GaAlN2 [P3m1], Ge substituting for Al (site 2 of 2), under +1.6% of biaxial strain in the (0001) plane, 1 in 8; WC; calculated largest energy gap near the Fermi level 2.304 eV; calculated E_gap (HOMO-LUMO) 0.000 eV
(001) RhCo₂ surface [Immm], film thickness 15.4 Å; DFT-LDA; electronic density of states near the Fermi level (within about 0.2 eV) 1.703 states/eV per atom; degree of spin polarisation around EF -17.87 %; maximum local spin moment 1.667 Bohr magnetons
GeO2, (001) film, about 11 Å thick; DFT (PBE); a-axis lattice constant 5.078 angstrom; unit-cell edge length b 5.078 angstrom; mean nearest-neighbour (NN) spacing 1.739 angstrom; thickness d from the bottommost to the topmost atom 10.57 angstrom
lithium nitride hydride (Li₄NH) [I4₁/a], (110) slab, film thickness 8.5 Å; DFT (PBEsol); surface energy γ 0.87 J/m²
TaMoS3Se [P3m1], P substituting for S (site 1 of 3), 1 in 12; r2SCAN+D3(BJ); a-axis lattice constant 3.287 angstrom; unit-cell parameter c 12.38 angstrom; average distance from the dopant site to its 3 nearest neighbors 2.441 angstrom; per-atom volume change ΔV/V0 0.127 %
Ta2NbN3 [P-62c], (10-10) surface, 9.1 Å film; DFT (PBE); calculated Eg 0.00 eV
(100) CoNi₂Si₆ surface [I4/mmm], film thickness 7.6 Å; DFT (PBEsol); vacuum work function 4.95 eV
Ni₃SnPbS₂ [R-3m]; DFT (PBE); stiffness matrix element C44 37.21 GPa; ΔE_mix vs. R-3m Ni₃Pb₂S₂ and R-3m Ni₃Sn₂S₂ 6.558 meV atom⁻¹; isotropic Poisson ratio (VRH) 0.310; longitudinal wave velocity of the polycrystalline aggregate 3.548 km s⁻¹; transverse sound velocity vt of the polycrystalline aggregate 1.861 km s⁻¹; Debye temperature from elastic constants 238.0 K
Cs₂Li₂BrCl₃ [P-4m2]; revPBE+D3(BJ); average volume per atom 30.2 Å3/atom
iron antimonate (FeSbO₄) [I4₁md], (110) slab, film thickness 4.7 Å; DFT (PBE); vacuum work function 6.58 eV
ZrTiH₂ [Pm]; revPBE; electronic density of states near the Fermi level (within about 0.4 eV) 0.635 states/eV per atom
Mg₃ZnSe₄ [R-3m]; PBE+D3(BJ); effective mass of electrons 0.26 m_e
HfTi7Si8 [Pm], Nb substituting for Ti (site 7 of 7), 1 in 14; SevenNet-l3i5 (machine-learned potential); substitution energy E_sub 0.36 eV
PbCdSe₂ [R-3m], Ag on the Pb site, substitution level 1/7; PET-OMAD-S (machine-learned potential); substitution energy E_sub 1.24 eV
In2GaAlN4 [P21], neutral N vacancy (next to 1 Ga and 3 In), 32-atom cell; DFT (PBEsol); mean outward displacement of first-shell atoms from the defect site -0.100 angstrom; largest atomic shift in the host crystal 0.195 angstrom
(110) LiAuCuIn surface [F-43m], film thickness 6.6 Å; DFT (PBEsol); vacuum work function 3.89 eV